## the gas-phase dissociative ionization e⁻ + Mo(PF3)5 → Mo(PF3)4⁺ + PF3 + 2 e⁻
PBE0-D3(BJ)//ωB97X-D3(BJ) results
remark: not checked against measurements
0 K thermochemical threshold energy: 9.94 eV

## monoclinic HfO2, interstitial Ni, charge -1, spin 1/2, about C1 symmetry, nucleus: Ni with 3 O at 1.94 to 2.14 Å and 5 Hf at 2.56 to 2.71 Å, part of the defect and with the most spin
PBEsol on HSE06 geometries results
remark: this charge is never the stable one
site spin magnetisation (Voronoi-cell integration): 0.435 electrons

## Ru(0001)-(2×2)-O (0.25 ML, hcp sites), reaction Ru(tmm)(CO)3 → Ru(tmm)(CO)2* + CO* (Ru(tmm)(CO)3 = tricarbonyl(trimethylenemethane)ruthenium), A = 1.01 nm² per cell
r²SCAN+rVV10 results
remark: this method missed its lab check on barriers
ETS − EIS, with the adsorbed state as initial state (IS): 0.56 eV
ETS − E(separated reactants): -2.82 eV

## bare monoclinic ZrO2(-111), etch step CCl4(g) → CCl3 (near the surface, with no covalent bond to it) + Cl (on 1 Zr), where the CCl3 is held as a cation (CCl4 breaking its C-Cl bond), 1.33 nm² cell
transition-state theory on HSE06-D3(BJ)//r²SCAN+rVV10 results
remark: not checked against measurements
log10 of the rate per vacant site in s⁻¹ for barrier crossing from the gas phase, 1 Torr and 250 °C: -3.0
log10 of the rate per vacant site in s⁻¹ for barrier crossing from the gas phase, 1 Torr and 600 °C: -1.0
base-10 logarithm of the forward rate constant in s⁻¹ at 25 °C, with the adsorbed state as the initial state: -9.2
base-10 logarithm of the forward rate constant in s⁻¹ at 250 °C, with the adsorbed state as the initial state: 0.3
base-10 logarithm of the forward rate constant in s⁻¹ at 600 °C, with the adsorbed state as the initial state: 5.3

## In-Ga-Zn oxide (amorphous, 2:1:1 metal atomic ratio), In atom (bonded to 5 O and 1 H; to 6 O without the defect; 2.08 Å from the defect) at an O vacancy holding one H (charge +1; as H on metal; the missing O was bonded to 1 In, 1 Ga and 1 Zn; nearest metals Ga at 1.7 Å, Zn at 2.1 Å, In at 2.1 Å, In at 3.6 Å and In at 3.8 Å)
r²SCAN results
remark: such values missed their lab check, which had only other elements; a learned potential made the glass
indium-115 quadrupolar coupling C_Q: -253 MHz
electric field gradient asymmetry parameter: 0.77

## *WOCl4 → *WCl4 + *O over W(110)
harmonic transition-state theory on r²SCAN+rVV10//rev-vdW-DF2 results
remark: the same calculation in rev-vdW-DF2 missed its lab check on barriers; it probably has a faster way to split
log10 of the forward rate constant in s⁻¹ at 200 °C: 10.4
log10 of the forward rate constant in s⁻¹ at 300 °C: 10.8
log10 of the forward rate constant in s⁻¹ at 400 °C: 11.1
log₁₀(k_−1/s⁻¹), reverse step, per site with θ = 1 for each reacting adsorbate, T = 300 °C: 0.6
log10 of the reactive sticking coefficient at 300 °C: 0.0

## F interstitial located at the Sigma 5 (210)[001] symmetric tilt boundary in fluorite NiSi2, 1.30 nm² per solute atom
GGA-PBEsol results
remark: not checked against measurements; the cut leaves faces that lie above the crystal's plain ones
solute-induced change in the work of separation per solute atom in the Rice-Wang model, solute staying where cleavage leaves it (negative = embrittling): -1.62 eV

## tetragonal LaB2C2 [P4/mbm], crystal structure from r2SCAN
r²SCAN + Boltzmann transport with a constant mean free path results
remark: this method missed its lab check
Hall carrier concentration nH at 295 K (from the magnitude of the mean RH): 2.03 ×10²² cm⁻³
Hall mobility at 295 K divided by the mean free path in nm: 1.79 cm2/V·s

## cubic Y2O3, interstitial O, charge +1, spin 1/2, about C1 symmetry, nucleus: O with 1 O at 1.32 Å and 3 Y at 2.29 to 2.97 Å, part of the defect and with the most spin
PBEsol on HSE06 geometries results
isotropic ¹⁷O hyperfine constant A_iso: -18.7 MHz
anisotropic part b of the ¹⁷O hyperfine interaction (A∥ = a_iso + 2b): -74.8 MHz
CQ(¹⁷O): 13.0 MHz
site spin magnetisation (Voronoi-cell integration): 0.432 electrons

## N dangling bond bonded to two Si and one Ga, close to the interface of Si3N4 on polar GaN faces, 1.3 Å into the amorphous Si3N4 from interface 1, the Ga face, (0001), of GaN against Si3N4, total charge 0, reaction: N• + H2 → N-H + H
LC-ωPBE results
remark: one path at one site in one model; the H2 is bound to the site; the released atom ends up bonded, not free; a doubtful saddle; no saddle lies above both ends; not checked against measurements
reverse activation energy: 0.72 eV

## β-Ga2O3 [C2/m], Mg on Ga's site next to a vacancy of O, charge +1, on the O site with 4 Ga at 1.87 to 2.08 Å and the Ga site with 6 O at 1.94 to 2.08 Å, atom: Mg with 5 O at 1.91 to 2.11 Å, part of the defect
r²SCAN results
ground-state Bader charge of Mg: 1.68 e

## tetragonal PbTiO3(001) film (space group P4mm) between two short-circuited SrO-terminated SrVO3(001) electrodes, tFE = 17 cation layers, TiO2-terminated, cubic perovskite SrVO3 strained to the FE lattice, sharp interfaces, single domain
r²SCAN+rVV10 results
remark: not checked against measurements; sensitive to spin; carriers spilled into the film in r2SCAN+rVV10, so barriers and fields reflect a pinned band edge, not the interface
electric field across the film thickness (negative when opposing the polarisation): -4.2 MV/cm

## the third transition state in the aqueous cleavage of the Sn-O bond of Sn(OH)3-OZn(OH)(H2O)2 (a cluster model of an oxide of In, Ga, Zn or Sn, such as IGZO or ITO) by HF, 3 further explicit waters, etchant at 1 mol/L, a path on which the metal first binds the new group; at this point: Sn-O breaks
ωB97M-V/SMD//B3LYP-D4 results
bond order (Wiberg) of the Sn–O linkage to the departing fragment: 0.04
IAO partial charge of the central Sn: 2.00 e
q_IAO(leaving O): -0.85 e

## gas-phase electron collision with CF2=CH that yields a singly charged atomic hydrogen cation, neutral CF2C and 2 free electrons, parent molecule: 2,2-difluorovinyl radical
r²SCAN-D4//ωB97X-D3(BJ) results
remark: not checked against measurements
0 K thermochemical threshold energy: 18.32 eV

## Ta [Im-3m], free-standing 1.52 nm diameter [100] nanowire, 33 atoms per repeat, 300 K, current along the wire
r²SCAN results
remark: not checked against measurements; a slightly lower magnetic state may exist
ballistic-limit conductance (chemical potential shift Δμ = -0.2 eV): 26.1 G₀
ballistic-limit conductance (chemical potential shift Δμ = -0.1 eV): 25.9 G₀
ballistic-limit conductance (chemical potential shift Δμ = +0.1 eV): 26.2 G₀
ballistic-limit conductance (chemical potential shift Δμ = +0.2 eV): 24.5 G₀

## antiperovskite InSc3C [Pm-3m], crystal structure from r2SCAN
r²SCAN + Boltzmann transport with a constant mean free path results
remark: this method missed its lab check; its Fermi surface is small, so slight doping could change this greatly
Hall carrier concentration nH at 295 K (from the magnitude of the mean RH): 0.0425 ×10²² cm⁻³
Hall mobility at 295 K divided by the mean free path in nm: 6.41 cm2/V·s

## adsorbed SiHN(CH3)2 on Si-terminated CoSi2(111)
rev-vdW-DF2 results
adsorbate net charge from Bader charge analysis: -0.06 e
adsorption-induced work function change at a coverage of one adsorbate per 1.12 nm²: -1.05 eV
highest harmonic wavenumber of the adsorbate: 3029 cm⁻¹

## zinc-blende Si0.5Ge0.5, Si vacancy paired with B substituting for Ge, ordered alloy, total magnetic moment 1 μB for q = 0 and 2 μB for q = -1
HISS results
remark: the spin is unsure; such values missed their lab check
structural relaxation energy of the q = 0 state from the atomic positions of the q = -1 state: 0.12 eV
electron–phonon coupling strength (Huang–Rhys factor) in charge state 0, from the geometry of charge state -1: 12
effective harmonic phonon energy of the q = 0 potential energy curve in the 0/-1 configuration coordinate diagram: 11 meV
structural relaxation energy of the q = -1 state from the atomic positions of the q = 0 state: 0.17 eV
electron–phonon coupling strength (Huang–Rhys factor) in charge state -1, from the geometry of charge state 0: 15
effective harmonic phonon energy of the q = -1 potential energy curve in the 0/-1 configuration coordinate diagram: 12 meV

## rutile-structured TiO2 with 2 aluminum substituted for titanium and 1 missing oxygen atom per 8 formula units, film orientation: (101), strain: 50% of that for lattice match to RuO2, configuration: lowest-energy found, space group: P1, axes: ideal rutile
PBEsol on r²SCAN+rVV10 geometries results
remark: not checked against measurements
average BEC of O along a: -2.56 e
avg. O Born effective charge (BEC, bb component): -2.53 e
average Born effective charge of O along the c axis: -3.02 e

## gas-phase reaction Cd(OMe)2 → CdH(OMe) + HCHO
r²SCAN-D4//PBE0-D3(BJ) results
remark: not checked against measurements
enthalpy of activation, ΔH‡, at T = 298 K for one step: 136.6 kJ mol⁻¹

## AlN(10-10) slab, initially bare, with H surface coverage of 19.4 atoms per square nanometre, surface area of 0.93 nm² per cell
r²SCAN+rVV10 results
remark: a rebuilt layer, which a real surface needn't reach
average Bader charge on added H atoms coordinated to 1 N: 0.38 e
mean length of the H-N bonds formed by added H with N coordination number 1: 1.024 Å

## clean copper (111) surface, reaction Hf(NMe2)4 → Hf(NMe2)3* + NMe2* (Hf(NMe2)4 = tetrakis(dimethylamido)hafnium) at a full inhibitor layer of CF3COOH (bound by CF3COOH → C2O2F3* + ½ H2; 6.1 per nm²), 1.48 nm² supercell, gas pressure 10 Pa
transition-state theory on rev-vdW-DF2//r²SCAN+rVV10 results
remark: not checked against measurements; a lower path may exist; from a constrained structure, not a true saddle; the adsorbed precursor is ionized, so this holds only at about one per cell; the final products' energy is unknown; the inhibitors move aside, over an unknown barrier; with estimated vibrations
common logarithm of the net per-site reaction rate in s⁻¹ at 150 °C, competition from other reactions ignored: -56.9
common logarithm of the net per-site reaction rate in s⁻¹ at 250 °C, competition from other reactions ignored: -47.0
common logarithm of the net per-site reaction rate in s⁻¹ at 350 °C, competition from other reactions ignored: -40.3

## an isolated pair of neutral Ne and Au atoms, lowest electronic state found, relative to the separate atoms
scalar-relativistic ωB97M-V results
remark: not checked against measurements
interaction energy ΔE_int at 2 Å: 1.371 eV
interaction energy ΔE_int at 2.2 Å: 0.658 eV
interaction energy ΔE_int at 2.4 Å: 0.312 eV
interaction energy ΔE_int at 2.6 Å: 0.142 eV
interaction energy ΔE_int at 2.8 Å: 0.058 eV

## N substituting for O in a stack of amorphous Al2O3 sandwiched between TiN(001) electrodes, site coordinated to 3 Al and 1 Ti, 2.1 Å from the electrode's surface plane at interface 1, 8.6×10¹³ cm⁻²
r²SCAN results
remark: one site in one model; includes a wider rearrangement of the stack; only its sign was checked against measurements
ΔΦe, positive for increasing effective work function: 0.18 eV

## gaseous WS3, name: tungsten trisulfide
ωB97X-D3(BJ) results
net atomic charge of tungsten in the Hirshfeld scheme: 0.53 e
Hirshfeld charge per S atom: -0.18 e

## cubic Cu2LiSi [Fm-3m]
r²SCAN + Boltzmann transport results
remark: this method missed its lab check
phonon-limited electrical resistivity at 295 K: 5.31 μΩ-cm
phonon-limited electrical resistivity at 373 K: 6.95 μΩ-cm
phonon-limited electrical resistivity at 673 K: 13.0 μΩ-cm

## Co(0001) with adsorbed CCNH2
rev-vdW-DF2 results
remark: this method missed its lab check
formation energy E_f with respect to gaseous CH4, NH3 and H2: 2.73 eV

## beta-Si3N4 [P63/m], B on Si's site next to C on Si's site, charge 0, spin 1/2, about C1 symmetry, nucleus: N with 3 Si at 1.75 to 1.76 Å, 2.78 Å from the atom with the most spin
r²SCAN on HSE06 geometries results
remark: in a test radical the isotropic part was over 25% off the all-electron value
isotropic part of the nitrogen-14 hyperfine tensor: 7.94 MHz
¹⁴N anisotropic hyperfine constant b (A∥ = a + 2b): 4.47 MHz

## O-site F in amorphous In-Zn mixed oxide ([In]:[Zn] = 1:1), in place of an O atom that was bonded to four In atoms at 2.10, 2.14, 2.17 and 2.18 Å
DD-PBE0 results
remark: a learned potential made the glass; not checked against measurements; one site in one model
O vacancy filling energy relative to ½F2 (q = 0 empty, q = +1 filled, EF at the CBM, negative if exothermic): -4.11 eV
O vacancy filling energy relative to ½F2 (q = +2 empty, q = +1 filled, EF at the CBM, negative if exothermic): -4.02 eV

## gas-phase reaction Ni(dmamp)2 + H2O → Ni(OH)(dmamp) + Hdmamp, dmamp: 1-dimethylamino-2-methyl-2-propoxo
transition-state theory on ωB97M-V//PBE0-D3(BJ) results
remark: not checked against measurements; the saddle lies below the separated products; a ground state's spin is unsure; spin-contaminated; the products need a change of spin; the barrier from the reactants' complex may be much higher
log10 k_eff (s⁻¹) per molecule at 100 Pa co-reactant pressure and 200 °C: -1.3
log10 k_eff (s⁻¹) per molecule at 100 Pa co-reactant pressure and 300 °C: -0.7
log10 k_eff (s⁻¹) per molecule at 100 Pa co-reactant pressure and 400 °C: -0.2

## splitting of Ti(HI)NI3* into TiNI3* + HI* on the mixed nitrogen/titanium-terminated TiN(100) surface
harmonic transition-state theory on rev-vdW-DF2 results
remark: this method missed its lab check on barriers; no saddle was found on the path
log10 of the forward rate constant in s⁻¹ at 200 °C: 11.9
log10 of the forward rate constant in s⁻¹ at 300 °C: 12.2
log10 of the forward rate constant in s⁻¹ at 400 °C: 12.4
log₁₀(k_−1/s⁻¹), reverse step, per site with θ = 1 for each reacting adsorbate, T = 300 °C: 11.3

## oxidative addition CoCl2(g) + SiH4(g) → CoH(SiH3)Cl2(g)
transition-state theory with Eckart tunneling on CCSD(T)//ωB97X-D3(BJ) results
remark: the same calculation in ωB97M-V missed its lab check on rates; a large T1 diagnostic; a lower saddle may exist; part of the path wasn't followed, so the barrier may be higher; needs a change of spin, so may be far slower; may be far slower at low pressure; a path in another spin may be far faster; its basis overbinds saddles with such heavy atoms, so the barrier is probably too low
log10 of the rate constant in cm³ molecule⁻¹ s⁻¹ (100 °C, sextet path, high-pressure limit): -62.5
log10 of the rate constant in cm³ molecule⁻¹ s⁻¹ (200 °C, sextet path, high-pressure limit): -51.6
log10 of the rate constant in cm³ molecule⁻¹ s⁻¹ (300 °C, sextet path, high-pressure limit): -44.5
log10 of the rate constant in cm³ molecule⁻¹ s⁻¹ (400 °C, sextet path, high-pressure limit): -39.5